1. CHC on the (0001) surface of ruthenium: optB88-vdW//rev-vdW-DF2 (remark: the same calculation in rev-vdW-DF2 missed its lab check) ΔE_form (ref. CH₄(g) and H₂(g)) 1.96 eV
2. Si(CH₃)₃(ads) on Al-terminated CuAl₂(001), θ phase: RPBE//rev-vdW-DF2 (remark: the same calculation in rev-vdW-DF2 missed its lab check) reaction energy to form it from the gases CH₄, SiH₄ and H₂ 1.14 eV